Ti(NH)Cl3* fragmentation step giving TiCl3* + NH* on a TiN(100) slab with an N/Ti mixed termination / harmonic transition-state theory on rev-vdW-DF2 (remark: this method missed its lab check on barriers) / log10 of the forward rate constant in s⁻¹ (200 °C): -13.6 / log10 of the forward rate constant in s⁻¹ (300 °C): -9.0 / log10 of the forward rate constant in s⁻¹ (400 °C): -5.7 / log10 of the backward rate constant in s⁻¹ (300 °C, per site at unit coverages): 7.3
CH3N(CH3)CH2C(CH3)(O)O(a) → CH3N(CH3)CHC(CH3)(O)O(a) + H(a) on the Cu(111) facet / harmonic transition-state theory on rev-vdW-DF2 (remark: this method missed its lab check on barriers) / log10 of the forward rate constant in s⁻¹ (200 °C): 5.8 / log10 of the forward rate constant in s⁻¹ (300 °C): 7.3 / log10 of the forward rate constant in s⁻¹ (400 °C): 8.4 / log10 of the backward rate constant in s⁻¹ (300 °C, per site at unit coverages): 11.1
a 2-atom Fe cluster on bare monoclinic HfO2(-111), lowest form found, unreacted with the surface / HSE06+D3(BJ)//r2SCAN+rVV10 (remark: the same calculation in r2SCAN+rVV10 missed its lab check; the program warned about an electronic state) / binding energy per atom against free atoms (positive if bound): 1.88 eV
the reaction NO* → N* + O* on Rh(211) / rev-vdW-DF2 (remark: not checked against measurements) / reaction energy (each species adsorbed separately): -1.04 eV
free pair of neutral manganese and platinum atoms, most stable electronic state found / scalar-relativistic r2SCAN / energy of the next electron configuration found above the lowest (1.3 Å apart): 0.20 eV / energy of the next electron configuration found above the lowest (1.4 Å apart): 0.01 eV / energy of the next electron configuration found above the lowest (1.5 Å apart): 0.63 eV
Si(111) with a single hydrogen atom chemisorbed on each first-layer silicon atom, etch step (*Si)GeH2F → *SiF + GeH2(g) (GeH2 leaving), A_cell = 1.15 nm² / HSE06-D3(BJ)//r2SCAN+rVV10 (remark: its k-points omit Γ, so the gap may be too wide; the saddle covers only part of the step) / theoretical gap of the thin slab with its surface states (at the transition state): 1.83 eV
IGZO (space group P2/m), hydrogen interstitial defect, ordered cation arrangement, most stable configuration along its hopping path / HSE06 (remark: a rival form or path lies close; not checked against measurements) / lowest principal value of the elastic dipole (positive if it expands the crystal) (charge +1, Fermi level at the valence band top): 1.3 eV / middle principal value of the elastic dipole (positive if it expands the crystal) (charge +1, Fermi level at the valence band top): 4.4 eV / highest principal value of the elastic dipole (positive if it expands the crystal) (charge +1, Fermi level at the valence band top): 9.9 eV
the C11b MoSi2(110) / CsCl-type IrAl(110) junction, listed from the bottom up, matched at 8:11 surface cells, strained by up to 2%, each crystal's close-packed rows turned from the last one's by 13° / r²SCAN (remark: this method missed its lab check; an idealized interface) / work of adhesion (between the lower MoSi2 and the upper IrAl): 2.90 J/m²